{"compound": "Ti3WC2", "space_group": "Ima2", "method": "r²SCAN", "unit cell dimension a [Å]": 6.093, "cell length b [Å]": 8.282, "length of lattice vector c [Å]": 6.076}
{"compound": "SnSiO4", "space_group": "C2221", "method": "PBE", "unit cell dimension a [Å]": 7.419, "cell length b [Å]": 7.435, "length of lattice vector c [Å]": 7.568, "density [g/cm³]": 3.354, "mean nearest-neighbour (NN) spacing [Å]": 1.700, "average bond length from Sn to its 4 closest atoms [Å]": 1.952}
{"compound": "blue gold (AuIn2)", "method": "PBEsol", "unit cell dimension a [Å]": 6.524, "observed": "a = 6.5 Å (C1 (fluorite or antifluorite type))"}
{"compound": "ordered Cd0.25Hg0.75Te", "space_group": "P-43m, No. 215", "method": "PBE", "unit cell dimension a [Å]": 6.648}
{"compound": "IrPt", "space_group": "R-3m, No. 166", "system": "substitutional silver impurity at the platinum site (Ag_Pt), site fraction 1/16", "method": "r²SCAN", "unit cell dimension a [Å]": 2.764, "length of lattice vector c [Å]": 13.45, "average nearest-neighbor distance at the 12-coordinate dopant site [Å]": 2.776, "atomic volume change ΔΩ/Ω0 [%]": 0.261}
{"compound": "In2CTe", "space_group": "R3m, No. 160", "method": "PBEsol", "unit cell dimension a [Å]": 3.947, "length of lattice vector c [Å]": 21.68, "density [g/cm³]": 6.287, "mean nearest-neighbour (NN) spacing [Å]": 2.362, "separation of the closest pair of atoms [Å]": 2.173}
{"compound": "SiC", "space_group": "P3m1", "system": "N substituting for C (site 5 of 5), 1 in 20", "method": "PBEsol", "unit cell dimension a [Å]": 3.077, "length of lattice vector c [Å]": 12.56, "average nearest-neighbor distance at the 4-coordinate dopant site [Å]": 1.918, "atomic volume change ΔΩ/Ω0 [%]": -0.494}
{"compound": "NbMoS2Se2", "space_group": "P-6m2, No. 187", "method": "PBE+D3(BJ)", "unit cell dimension a [Å]": 3.287, "length of lattice vector c [Å]": 12.20}